{"formula": "V_O with 2 added F near the a-HfO2/a-In3GaZn2O8 interface", "case": "2.9 angstroms inside the In3GaZn2O8 (amorphous) from interface 1", "xc": "r2SCAN", "remark": "one site in one model; includes a wider rearrangement of the stack; a lower structure may be missing; not checked against measurements", "energy gained by binding 2 separate interstitial F atoms from 5.4 Å into a-In3GaZn2O8 (positive if bound), EF at the top of the a-In3GaZn2O8 valence band [eV]": 1.38, "Eb (positive = bound) vs. 2 isolated interstitial F atoms 5.4 Å into a-In3GaZn2O8, EF at midgap of a-In3GaZn2O8 [eV]": 2.99, "EB (bound if positive) relative to 2 separate interstitial F atoms at 5.4 Å in a-In3GaZn2O8, for EF = E_CBM(a-In3GaZn2O8) [eV]": 2.99}